DFT results

HSE06 on r2SCAN geometries predicts that an In atom (bonded to 6 O; 1.90 Å from the defect) at an O vacancy (charge +2; the missing O was bonded to 3 In; nearest metals In at 1.9 Å, In at 2.3 Å, In at 2.3 Å, Ga at 3.0 Å and Ga at 3.5 Å) in a-InGaZnO₄ model prepared by cooling at 3 K/ps (remark: such values missed their lab check, which had only other elements; a learned potential made the glass) has a C_Q(¹¹⁵In) of 167 MHz.